First-principles data

r²SCAN predicts that an O atom (bonded to 2 In and 2 Zn; 3.99 Å from the defect) at an O vacancy holding one H (charge -1; as H on metal; the missing O was bonded to 2 Ga and 2 Zn; nearest metals Ga at 1.6 Å, Zn at 1.7 Å, Zn at 2.0 Å, Ga at 2.5 Å and Zn at 3.4 Å) in melt-quenched amorphous InGaZnO₄ (quench rate 3 K/ps) (remark: not checked against measurements; a learned potential made the glass; it may ionize in a larger cell; metals trap two of the electrons, and in HSE06 such forms are almost never as stable as charge +1; without the cell's charged background, about 0.2 eV higher per unit of positive charge; with the core hole its sign may differ) has an initial-state oxygen 1s core-electron binding energy minus its mean value in the film without defects of -0.85 eV and an O 1s BE shift (initial state only, same atom, defective minus pristine) of -0.25 eV.
HSE06 predicts that a substitutional silver impurity at the zirconium site in monoclinic zirconium dioxide [P2₁/c] (charge +2, spin 1/2, about C1 symmetry, nucleus: Zr with 7 O at 2.03 to 2.28 Å, 2.17 Å from the atom with the most spin) (remark: a lower, rearranged state exists; the isotropic part is numerically unsure by about 3 MHz; the isotropic part lacks core polarization) has a smallest-magnitude principal value of the ⁹¹Zr hyperfine tensor of 11.0 MHz, an intermediate-magnitude principal value of the ⁹¹Zr hyperfine tensor of 12.1 MHz and a zirconium-91 principal hyperfine coupling (largest in magnitude) of 12.6 MHz.